First-principles data

Calculations on the gas-phase dissociative ionization e⁻ + SnH3Ph → SnH3⁺ + Ph + 2 e⁻ with PBE0-D3(BJ)//ωB97X-D3(BJ) (remark: not checked against measurements) yield a 0 K thermochemical threshold energy of 10.82 eV.

Calculations on the dissociation of an isolated ScCl3(OH2) molecule into ScCl2(OH2) and Cl⁻ upon capture of a free electron with ωB97M-V//ωB97X-D3(BJ) (remark: not checked against measurements) yield a 0 K thermochemical threshold energy of 1.54 eV.

Calculations on electron-induced dipolar dissociation of gaseous (AlF3)2 to AlF3⁺ + AlF3⁻ with PBE0-D3(BJ)//ωB97X-D3(BJ) (remark: not checked against measurements) yield a 0 K thermochemical threshold energy of 14.97 eV.

Calculations on the gas-phase dissociative ionization e⁻ + LaH(NHMe)2 → La(NHMe)2⁺ (rearranged) + H + 2 e⁻ with ωB97M-V//ωB97X-D3(BJ) (remark: not checked against measurements) yield a 0 K thermochemical threshold energy of 7.58 eV.

Calculations on the gas-phase ion-pair formation e⁻ + Me2O → CH2OMe⁺ + H⁻ + e⁻ (parent molecule: dimethyl ether) with r2SCAN-D4//ωB97X-D3(BJ) (remark: not checked against measurements) yield a 0 K thermochemical threshold energy of 10.35 eV.

Calculations on the gas-phase ion-pair formation e⁻ + dmae → CH2NMe2⁻ + HCHO⁺ + e⁻ (parent molecule: 2-dimethylaminoethoxyl radical) with r2SCAN-D4//ωB97X-D3(BJ) (remark: not checked against measurements) yield a 0 K thermochemical threshold energy of 11.43 eV.

With PBE0-D3(BJ)//ωB97X-D3(BJ), we obtain for the gas-phase dissociative electron attachment e⁻ + TiCl3(NEt2) → TiCl3 + NEt2⁻ (remark: not checked against measurements) a 0 K thermochemical threshold energy of 2.43 eV.

Calculations on the gas-phase dissociative ionization e⁻ + IrCp(CO)(CNMe) → IrCp(CO)⁺ + CNMe + 2 e⁻ (CNMe: methyl isocyanide) with ωB97M-V//ωB97X-D3(BJ) (remark: not checked against measurements; far from the other functionals) yield a 0 K thermochemical threshold energy of 9.73 eV.

Calculations on the gas-phase DEA reaction GaF2I + e⁻ → GaFI⁻ + F with PBE0-D3(BJ)//ωB97X-D3(BJ) (remark: not checked against measurements) yield a 0 K thermochemical threshold energy of 1.92 eV.

Calculations on the gas-phase dissociative ionization e⁻ + Me2C=CH2 → CH3CCH2 + CH3⁺ + 2 e⁻ (parent molecule: isobutene) with ωB97M-V//ωB97X-D3(BJ) yield a 0 K thermochemical threshold energy of 13.97 eV.

Calculations on the gas-phase dissociative electron attachment e⁻ + InMe2(dmp) → InMe2 + dmp⁻ (dmp: 3-dimethylaminopropyl) with PBE0-D3(BJ)//ωB97X-D3(BJ) (remark: not checked against measurements) yield a 0 K thermochemical threshold energy of 3.20 eV.

With ωB97M-V//ωB97X-D3(BJ), we obtain for the gas-phase ion-pair formation e⁻ + Ta(NtBu)H → TaH⁻ + NtBu⁺ (rearranged) + e⁻ (remark: not checked against measurements; unsure, as CCSD(T) disagrees; a ground state's spin is unsure; spin-contaminated; lacks the spin-orbit correction) a 0 K thermochemical threshold energy of 11.19 eV.

With PBE0-D3(BJ)//ωB97X-D3(BJ), we obtain for the gas-phase dissociative electron attachment e⁻ + AlHI2 → AlHI + I⁻ (remark: not checked against measurements) a 0 K thermochemical threshold energy of 0.45 eV.

With CCSD(T)//ωB97X-D3(BJ), we obtain for the gas-phase dissociative ionization e⁻ + Ir(allyl)(CO) → Ir(allyl)⁺ + CO + 2 e⁻ (remark: not checked against measurements) a 0 K thermochemical threshold energy of 9.57 eV.

With CCSD(T)//ωB97X-D3(BJ), we obtain for the dissociation of an isolated RhOI molecule into RhO and I⁻ upon capture of a free electron (remark: not checked against measurements; some of this molecule's thresholds have a large triples correction) a 0 K thermochemical threshold energy of -0.62 eV.

Calculations on the gas-phase dissociative ionization e⁻ + InMe2(vinyl) → InMe(vinyl)⁺ + CH3 + 2 e⁻ with r2SCAN-D4//ωB97X-D3(BJ) (remark: not checked against measurements) yield a 0 K thermochemical threshold energy of 8.40 eV.

With B2GP-PLYP-D3(BJ)//ωB97X-D3(BJ), we obtain for the gas-phase DEA reaction SbHCl + e⁻ → SbCl⁻ + H (remark: not checked against measurements) a 0 K thermochemical threshold energy of 0.96 eV.

Calculations on the gas-phase dissociative ionization e⁻ + ZnCl(OiPr) → Zn(OiPr)⁺ + Cl + 2 e⁻ with B2GP-PLYP-D3(BJ)//ωB97X-D3(BJ) (remark: not checked against measurements) yield a 0 K thermochemical threshold energy of 12.47 eV.

With CCSD(T)//ωB97X-D3(BJ), we obtain for the gas-phase dissociative ionization e⁻ + AlMeI2 → AlI2 + CH3⁺ + 2 e⁻ (remark: not checked against measurements) a 0 K thermochemical threshold energy of 13.22 eV.

With PBE0-D3(BJ)//ωB97X-D3(BJ), we obtain for the gas-phase dissociative electron attachment e⁻ + Hf(OMe)4(OH2) → Hf(OMe)3(OH2)⁻ (as loosely held pieces) + OCH3 (remark: not checked against measurements) a 0 K thermochemical threshold energy of 4.60 eV.

With PBE0-D3(BJ)//ωB97X-D3(BJ), we obtain for the gas-phase dissociative electron attachment e⁻ + BMe2(StBu) → BMe2 + StBu⁻ (remark: not checked against measurements) a 0 K thermochemical threshold energy of 2.49 eV.

Calculations on the gas-phase dissociative electron attachment e⁻ + GeCl2(NHMe2) → GeCl(NHMe2)⁻ (as loosely held pieces) + Cl with B2GP-PLYP-D3(BJ)//ωB97X-D3(BJ) (remark: not checked against measurements) yield a 0 K thermochemical threshold energy of 3.68 eV.

With PBE0-D3(BJ)//ωB97X-D3(BJ), we obtain for the gas-phase dissociative ionization e⁻ + Mo(C4H6)(CO)2 → Mo(CO)2 + 1,3-C4H6⁺ + 2 e⁻ (ligand: butadiene) (remark: not checked against measurements; a ground state's spin is unsure) a 0 K thermochemical threshold energy of 11.72 eV.

With ωB97M-V//ωB97X-D3(BJ), we obtain for the gas-phase dissociative ionization e⁻ + SiMe3(NEtMe) → SiMe3⁺ + NEtMe + 2 e⁻ (remark: not checked against measurements) a 0 K thermochemical threshold energy of 10.15 eV.

With B2GP-PLYP-D3(BJ)//ωB97X-D3(BJ), we obtain for Mg–F bond cleavage on electron attachment to gas-phase MgF giving F⁻ and neutral Mg (remark: not checked against measurements) a 0 K thermochemical threshold energy of 1.14 eV.

Calculations on the gas-phase dissociative electron attachment e⁻ + SnCl2(OH) → SnCl2 + OH⁻ with B2GP-PLYP-D3(BJ)//ωB97X-D3(BJ) (remark: not checked against measurements) yield a 0 K thermochemical threshold energy of 0.03 eV.

Calculations on the gas-phase dissociative ionization e⁻ + ZnH(SiMe3) → ZnH + SiMe3⁺ + 2 e⁻ with ωB97M-V//ωB97X-D3(BJ) (remark: not checked against measurements) yield a 0 K thermochemical threshold energy of 8.98 eV.

Calculations on the dissociation of an isolated TiH3(SH) molecule into TiH2(SH) and H⁻ upon capture of a free electron with B2GP-PLYP-D3(BJ)//ωB97X-D3(BJ) (remark: not checked against measurements) yield a 0 K thermochemical threshold energy of 1.80 eV.

Calculations on the gas-phase dissociative electron attachment e⁻ + ScCl2(SMe) → ScCl(SMe) + Cl⁻ with r2SCAN-D4//ωB97X-D3(BJ) (remark: not checked against measurements) yield a 0 K thermochemical threshold energy of 1.83 eV.

Calculations on the gas-phase dissociative electron attachment e⁻ + BMe(NMe2)2 → B(NMe2)2⁻ + CH3 with r2SCAN-D4//ωB97X-D3(BJ) (remark: not checked against measurements) yield a 0 K thermochemical threshold energy of 4.14 eV.

With PBE0-D3(BJ)//ωB97X-D3(BJ), we obtain for the dissociation of an isolated ZnCl2(OH2) molecule into ZnCl(OH2) and Cl⁻ upon capture of a free electron (remark: not checked against measurements) a 0 K thermochemical threshold energy of 0.97 eV.

Calculations on the gas-phase dissociative electron attachment e⁻ + Rh(CO)(PH3) → Rh(CO)⁻ + PH3 with PBE0-D3(BJ)//ωB97X-D3(BJ) (remark: not checked against measurements) yield a 0 K thermochemical threshold energy of 0.29 eV.